We ran r2SCAN+rVV10 on Bi2GaS4Cl in C2/m and found that its hull distance is 36 meV per atom, its cohesive energy (E_coh) is 3.39 eV per atom, its ρ is 5.99 g/cc and its E_form (SOC) is -0.593 eV per atom.